First-principles data

[PET-OMAD-S (machine-learned potential)] Ge5Si7 (space group P3m1): volume per atom = 21.0 Å^3/atom
[DFT-r2SCAN] Y3Ga5O4 (space group C2): volume per atom = 17.8 Å^3/atom
[DFT-r2SCAN] HgIn4Sb4S (space group R3m): volume per atom = 33.6 Å^3/atom
[MACE-MPA-0 (machine-learned potential)] BaInAu2Zn (space group I-4m2): volume per atom = 25.3 Å^3/atom
[DFT-PBEsol] Na3Li5Te4 (space group P-43m): volume per atom = 26.1 Å^3/atom
[PET-MAD-S 1.6 (machine-learned potential)] ScZr4Mg (space group Cmmm): volume per atom = 23.5 Å^3/atom
[DFT-r2SCAN] MnRh2Ga (space group Fm-3m): volume per atom = 13.6 Å^3/atom
[DFT-HSE06] MgYAlPb2 (space group P3m1): volume per atom = 27.2 Å^3/atom
[HSE03] Sc6As2PSe3 (space group C2/m), -1.2% uniaxial strain along [100]: volume per atom = 19.8 Å^3/atom
[DFT-r2SCAN] SrCaS2O8 (space group P-3m1): volume per atom = 14.8 Å^3/atom
[PET-OMat-S (machine-learned potential)] La3CuAl3Si2 (space group P-62m): volume per atom = 22.0 Å^3/atom
[DFT-PBEsol] Ba4SrTe5 (space group R-3m), +1.2% uniaxial strain along [0001]: volume per atom = 40.8 Å^3/atom